Computed values

formula	space group	system	method	theoretical band gap [eV]
Rh8Co	I4/mmm, No. 139	-	DFT (r2SCAN)	0.00
Pb3SnS4	Cmmm, No. 65	at p = 3 GPa	DFT (LDA)	0.00
TaPd	Pm-3m, No. 221	-	hybrid DFT (HSE06)	0.00
Sn2MgO3	Pmn21, No. 31	-	WC	1.32